Simulation summary

crystal  space group  functional  minimum distance from Pd to any other atom [Å]
BaPdSn2  C2/c  r2SCAN meta-GGA  2.685
PdSi2  C2/m  r2SCAN meta-GGA  2.452